Simulation summary

compound & system & functional & remark & shortest adsorbate-surface Cl(ads)···Zr(surf) contact (non-bonded) [Å] & maximum adsorption-induced Si–Cl bond length change [Å] & largest change in d(Si–Si) from the free to the adsorbed molecule [Å] \\
\hline
Si$_{2}$Cl$_{6}$ adsorbed on the fluorinated m-ZrO$_{2}$(-111) surface with a surface F density of 18.0 nm⁻² & molecularly adsorbed at 0.75 per nm² & r2SCAN+rVV10 & the surface is metastable, as it has a lower form & 3.75 & 0.021 & 0.008 \\